| crystal | space group | method | result |
|---|---|---|---|
| intermetallic Sr3Ag4Zn4 | Immm | r2SCAN | interband ε2 (0.5 eV) 96; interband ε2 (0.75 eV) 58; interband ε2 (1 eV) 30; interband ε2 (1.25 eV) 20; interband ε2 (1.5 eV) 18; interband ε2 (2 eV) 8.3 |
| Ag6CrSiO8 | I41/amd | r2SCAN | interband ε2 (3 eV) 6.3; interband ε2 (5 eV) 3.6 |
| rubidium magnesium manganese oxide RbMg4Mn6O15 | Im-3m | r2SCAN+U | interband ε2 (0.5 eV) 17; interband ε2 (0.75 eV) 4.2; interband ε2 (1 eV) 2.1; interband ε2 (1.25 eV) 1.4; interband ε2 (1.5 eV) 1.1; interband ε2 (2 eV) 0.72 |
| Zr5Si2Sb2 | Cmce | r2SCAN | interband ε2 (3 eV) 13; interband ε2 (5 eV) 11 |
| Sr2ZnAl | Amm2 | r2SCAN | interband ε2 (3 eV) 5.7; interband ε2 (5 eV) 3.2 |
| In3Te2Se | I4/mmm | r2SCAN+rVV10 | interband ε2 (0.5 eV) 34; interband ε2 (0.75 eV) 8.2; interband ε2 (1 eV) 2.9; interband ε2 (1.25 eV) 1.3; interband ε2 (1.5 eV) 0.72; interband ε2 (2 eV) 2.9 |
| La3Ag | Imm2 | r2SCAN | interband ε2 (3 eV) 8.4; interband ε2 (5 eV) 3.8 |
| nickel aluminum germanide Ni6AlGe | P4/mmm | r2SCAN | interband ε2 (3 eV) 8.8; interband ε2 (5 eV) 8.4 |
| intermetallic Ba2Au3ZnIn4 | P-4m2 | r2SCAN | interband ε2 (0.5 eV) 48; interband ε2 (0.75 eV) 24; interband ε2 (1 eV) 24; interband ε2 (1.25 eV) 24; interband ε2 (1.5 eV) 25; interband ε2 (2 eV) 17 |
| yttrium bismuth sulfide Y3BiS2 | P-3m1 | r2SCAN | interband ε2 (0.5 eV) 41; interband ε2 (0.75 eV) 21; interband ε2 (1 eV) 29; interband ε2 (1.25 eV) 19; interband ε2 (1.5 eV) 16; interband ε2 (2 eV) 6.3 |
| intermetallic La3Rh2Ir | C2/m | r2SCAN | interband ε2 (3 eV) 18; interband ε2 (5 eV) 9.5 |
| Hf2TiNiCu2Al3 | Amm2 | r2SCAN | interband ε2 (0.5 eV) 47; interband ε2 (0.75 eV) 55; interband ε2 (1 eV) 43; interband ε2 (1.25 eV) 33; interband ε2 (1.5 eV) 26; interband ε2 (2 eV) 22 |
| intermetallic Cu4Au5Ga | P4/mmm | r2SCAN | interband ε2 (3 eV) 7.5; interband ε2 (5 eV) 5.0 |
| lanthanum scandium palladium silicide LaScPd2Si2 | P-3m1 | r2SCAN | interband ε2 (0.5 eV) 22; interband ε2 (0.75 eV) 24; interband ε2 (1 eV) 19; interband ε2 (1.25 eV) 14; interband ε2 (1.5 eV) 11; interband ε2 (2 eV) 12 |
| yttrium iridium boride YIr12B6 | R-3m | r2SCAN | interband ε2 (3 eV) 18; interband ε2 (5 eV) 9.9 |
| intermetallic Hf2Ir3In2 | R-3m | r2SCAN | interband ε2 (3 eV) 11; interband ε2 (5 eV) 16 |